| compound | symmetry | case | theory | remark | result | measured |
|---|---|---|---|---|---|---|
| Sr6ZnIn | Cmmm | - | r2SCAN meta-GGA | - | enthalpy of formation -0.19 eV per atom | - |
| NaSc2SbO6 | R3 | on the lattice of NaSc2BiO6 | DD-r2SCANH | - | theoretical energy band gap 5.85 eV | - |
| tetragonal Mo2N | - | - | HSE06 hybrid DFT | - | theoretical energy band gap 0.00 eV | Mo2N (phase not stated): band gap = 0 eV (a metal, no gap) |
| Ta4Nb5 | P-3m1 | - | AM05 | doubtful: it includes the strain energy of another functional's geometry | enthalpy of formation 0.00 eV per atom | - |
| Ge2Bi2Se5 | - | sheet, +0.5% biaxial strain in its plane | TPSS | - | ionization potential 5.63 eV | - |
| monoclinic Zn3Sn3S4Se2 | C2/m, monoclinic | - | PET-MAD-S 1.6 (machine-learned potential) | - | minimum optical phonon frequency ω_min at the Γ point (imaginary modes negative) -71.42 cm⁻¹ | - |
| orthorhombic CoCu3 | Cmmm, orthorhombic | - | EAM (force field) | - | incompressibility 131 GPa | - |
| triclinic C18H16N2O4 | P-1, triclinic | at a pressure of 1.5 GPa | PET-OMat-S+D3(BJ) (machine-learned potential) | without LO-TO splitting | highest optical phonon frequency at Γ 3171 cm⁻¹ | - |